Simulation summary

At the rev-vdW-DF2 level, NH2 adsorbed on F-precovered Ru(0001) with 11.8 F atoms per nm² (lateral cell area: 1.02 nm²) shows a shortest bond from adsorbate N to surface Ru of 2.05 Å and a longest N-H bond length within the adsorbate of 1.04 Å.